With DFT (r2SCAN), we obtain for Pb₇Cl₂F₁₂ (P6̄) a no of 1.906 and a refractive index for light polarized along the c axis of 1.948.